Within RPBE-D3//r²SCAN+rVV10, HfCl4 adsorbed on a freestanding MoS2 monolayer with one S vacancy per 16 top-layer S sites (coverage 0.72 per nm², intact) (remark: not checked against measurements) is found to have an electronic adsorption energy ΔE_ads, exothermic negative of -0.57 eV.
Within ωB97M-V//r²SCAN+rVV10, AlMe3 adsorbed on bare monoclinic HfO2(001) (coverage 0.95 per nm², intact) (remark: not checked against measurements; counts from the monomer, though the vapour can be largely dimers; the surface is metastable, as it has a lower form; at best metastable, as a reacted form is lower in r2SCAN+rVV10) is found to have an electronic adsorption energy ΔE_ads, exothermic negative of -2.43 eV.
Within r²SCAN+rVV10, the etch step (*Ge)GeF3 + HCl(g) → *GeH + GeClF3(g) (HCl breaking the last Ge-Ge back bond; once the site has reacted with 2 HF) on Ge(100)-(2×1), with one H on each dimer atom (1.28 nm² cell) (remark: this method missed its lab check on barriers; other bonds change too) is found to have a reaction barrier measured from the adsorbed initial state of 1.66 eV and an E(TS) − E(separated reactants) of 1.36 eV.
the reaction TiI4(g) + 2 Si2H6(g) → TiSi2(s) + 2 SiI2(g) + 6 H2(g) was studied in ωB97M-V with measured sublimation enthalpies and rev-vdW-DF2's formation energy of the solid (remark: this method missed its lab check), where its change in enthalpy on reaction, ΔH, at 298 K equals 0.99 eV.
Within HSE06 (relaxed in HSE06) + transition-state theory with r²SCAN prefactors, interstitial H in amorphous Ga-Zn oxide (Ga:Zn = 1:1) (mean over sites) (remark: a learned potential made the glass; not checked against measurements) is found to have a log₁₀ Γ (Γ in s⁻¹), minimum-barrier O-to-O proton hop, charge +1, T = 100 °C of 3.9, a log₁₀ Γ (Γ in s⁻¹), minimum-barrier O-to-O proton hop, charge +1, T = 250 °C of 6.4 and a log₁₀ Γ (Γ in s⁻¹), minimum-barrier O-to-O proton hop, charge +1, T = 400 °C of 7.9.
Within r²SCAN-D4//ωB97X-D3(BJ), the reaction SiCl3(NSi2H6)(g) → SiCl3(g) + NSi2H6(g) (remark: not checked against measurements) is found to have a 0 K bond dissociation energy of 4.56 eV.
Within r²SCAN+rVV10 + SOC, O_Te in free-standing monolayer 2H-MoTe2 (remark: such values missed their lab check) is found to have a (0/1-) defect level above the top of the valence band of 1.22 eV, a (0/1-) defect level below the bottom of the conduction band of -0.18 eV and a (0/-1) transition level referenced to vacuum of -3.73 eV.
wurtzite AlN with Ca on 4.17% of the cation sites and Ge on 4.17% of the cation sites (stress-free, one quasi-random Al44Ca2Ge2N48 cell) was studied in DFT (PBEsol), where its c-axis longitudinal speed of sound under open-circuit conditions equals 10.31 km s⁻¹.
Within PBEsol on r²SCAN geometries, an extra magnesium atom in organosilicate glass (SiCOH) in which every Si bears one methyl group (Fermi level at mid-gap) (remark: not checked against measurements; the glass is a bond-switching model) is found to have a q of the most stable charge state of 2 e.
The reaction BuSH → SH* + C4H9* (BuSH = butanethiol) on clean tantalum (110) surface (1.23 nm² cell, gas at 10 Pa) was studied in transition-state theory on optB88-vdW//r²SCAN+rVV10 (remark: r2SCAN+rVV10 missed its lab check on sticking probabilities; a lower path may exist; with estimated vibrations), where its base-10 logarithm of the per-site net rate in s⁻¹ at 150 °C, assuming no competing reactions equals 4.2, its base-10 logarithm of the per-site net rate in s⁻¹ at 250 °C, assuming no competing reactions equals 4.4, its base-10 logarithm of the per-site net rate in s⁻¹ at 350 °C, assuming no competing reactions equals 4.3 and its base-10 logarithm of the per-site net rate in s⁻¹ at 450 °C, assuming no competing reactions equals 4.3.
Within PBEsol ΔSCF on r²SCAN+rVV10 geometries, a Si atom (in Cl3Si; bonded to 3 Cl, and to O of the surface) of reacted SiCl4 (split into Cl3Si (on O) and Cl (on Ga)) on am-InGaZnO4 with a surface OH concentration of 6.9 per nm² (coverage 0.86 per nm²) (remark: its lab check passed, but had no case like this; one small patch, and a learned potential made the glass; the surface is metastable, as it has a lower form; other products may be lower) is found to have a BE(Si 2p3/2) relative to E_vac of the surface prior to adsorption (single-line experimental calibration) of 108.05 eV.
An O atom (bonded to Mo; one of 2 alike) of intact adsorbed MoO2Cl2 on (2×1)-reconstructed Si(100) surface with one Si–NH2 and one Si–H per dimer, all Si–NH2 on the same side of the row (coverage 0.85 per nm²) was studied in r²SCAN ΔSCF on r²SCAN+rVV10 geometries (remark: not checked against measurements; at best metastable, as a reacted form is lower), where its O 1s binding-energy shift excluding final-state relaxation, relative to O bound to Mo in gaseous MoO2Cl2 equals -1.81 eV.
Within LC-ωPBE-D3(BJ)/SMD//B3LYP-D4, the aqueous cleavage of the Si-N bond of Si(OH)F2-NHSiH3 (a cluster model of silicon nitride) by F⁻ (3 further explicit waters, etchant at 1 mol/L, associative path) (remark: this method missed its lab check) is found to have a ΔG(INT3, adduct) vs. separated reactants at 25 °C of -5.3 kJ mol⁻¹, a G(TS4) − G(separated reactants) for Si-N cleavage at 25 °C of 10.9 kJ mol⁻¹ and a Gibbs free energy of the product complex relative to the separated reactants at 25 °C of -25.2 kJ mol⁻¹.
Within rev-vdW-DF2, SiH2Cl2 adsorbed on a bare NiSi(010) slab, Pnma convention with the shortest lattice constant along b (coverage 0.89 per nm², intact) (remark: may include a relaxation of the slab itself; the thin slab distorts; the surface is metastable, as it has a lower form; at best metastable, as a reacted form is lower in r2SCAN+rVV10) is found to have a shortest bond from adsorbate Cl to surface Ni of 2.31 Å.
Within B2GP-PLYP-D3(BJ)//ωB97X-D3(BJ), the gas-phase dissociation TiCl2(NEtMe) → TiCl(NEtMe) + Cl (remark: not checked against measurements) is found to have a 0 K bond dissociation energy of 4.93 eV.
An O atom (bonded to 3 In and 1 Zn; 2.68 Å from the defect) at interstitial H (charge -1; as a hydroxyl; nearest metals In at 2.3 Å, Zn at 2.4 Å, In at 2.6 Å, In at 2.7 Å and In at 3.4 Å) in amorphous mixed oxide of indium, gallium and zinc in the atomic proportions 4:1:1 was studied in LAK on r²SCAN geometries (remark: such values missed their lab check; a learned potential made the glass; it may ionize in a larger cell; metals trap two of the electrons, and in HSE06 such forms are almost never as stable as charge +1; includes a lasting rearrangement of the glass), where its C_Q(¹⁷O) equals 2.42 MHz.
Bis(tert-butylimido)bis(dimethylamido)molybdenum adsorbed on a full inhibitor layer of acetic acid (bound by AcOH + NH2* → C2H3O2* + NH3; 4.3 per nm²), less one molecule per cell, on a-Si3N4 slab terminated by NH2 (4.3 nm⁻²) and NH (4.3 nm⁻²) (1.16 nm² cell) was studied in ωB97M-V//r²SCAN+rVV10 (remark: not checked against measurements; one patch of a glass that a learned potential made; the slab has a lower form), where its molecular adsorption energy, E(surface + molecule) − E(surface) − E(molecule) equals -1.11 eV.
Within r2SCAN meta-GGA, a pair of oxygen atoms substituting for iridium in off-center positions in iridium [Fm-3m, cubic] (108-site supercell, 3.05 Å apart, on lattice sites 3.85 Å apart, sharing no host neighbours, each O beside 3 Ir) is found to have a change in total relaxation volume on association of the two defects of 0.8 Å^3, a maximum displacement d_max of the host atoms of 0.13 Å, a QTAIM atomic charge q(O) of -0.80 e, a closest O-Ir contact of 1.99 Å and an off-center displacement of O of 1.17 Å.
The (111) face of cobalt disilicide [Fm-3m, cubic] (outer planes as cut: Co/Si/Si/Co at depths of 0.0/0.8/2.3/3.1 Å) was studied in RPBE//rev-vdW-DF2 (remark: not checked against measurements), where its surface energy per unit area (at mid-range chemical potentials) equals 2.61 J/m².
Within BEEF-vdW on rev-vdW-DF2 geometries, an ordered monolayer of the aminosilane C10H17NSi (O-H* + R-SiMe2(NMe2) → O-SiMe2R* + HNMe2, R = phenyl) on hydroxylated α-Al2O3(0001), with 15.3 bridging OH per nm² (3.41 molecules per nm², 2 per cell) (remark: not checked against measurements; includes a rearrangement of the surface) is found to have a monolayer formation energy per molecule from the uncoated substrate and the vapor (negative values favorable) of 1.32 eV.
an isolated pair of neutral Nb and Ta atoms (lowest electronic state found, positive if the Ta end is positive) was studied in scalar-relativistic r²SCAN, where its μ(R = 0.8 Å) equals 0.22 D, its μ(R = 0.9 Å) equals -0.24 D, its μ(R = 1 Å) equals -0.44 D, its μ(R = 1.1 Å) equals -0.43 D, its μ(R = 1.2 Å) equals -0.32 D and its μ(R = 1.3 Å) equals -0.18 D.
Within r²SCAN+rVV10, wurtzite GaN with Mg on 16.7% of the cation sites and Ti on 16.7% of the cation sites ((0001) film at 0% biaxial strain, one quasi-random Ga32Mg8Ti8N48 cell) (remark: this method missed its lab check) is found to have a high-frequency relative permittivity ε_∞ perpendicular to c of 5.79 and an optical dielectric constant along the c-axis of 6.02.
the gas-phase dissociative ionization e⁻ + OMCTS → C8H23O4Si4⁺ (SMILES [CH2][Si]1(C)O[Si](C)(C)O[Si](C)(C)O[Si](C)(C)O1) (rearranged) + H + 2 e⁻ (parent molecule: octamethylcyclotetrasiloxane) was studied in r²SCAN-D4//ωB97X-D3(BJ) (remark: not checked against measurements), where its E_th (thermochemical, 0 K) equals 9.58 eV.
the gas-phase dissociation TaMe5⁺ (rearranged) → TaMe4⁺ + CH3 was studied in ωB97M-V//ωB97X-D3(BJ) (remark: not checked against measurements), where its dissociation energy at 0 K equals 0.42 eV.